DFT results

Bi1 Sb1 Se3, isolated sheet by PBEsol (remark: doubtful) => electron affinity 5.1 eV
tetragonal Ti-Ta-Nb-Ru compound TiTa2Nb2Ru5 (space group P4/mmm, #123) by PET-MAD-S 1.6 (machine-learned potential) (remark: without LO-TO splitting) => highest zone-center phonon 231 cm⁻¹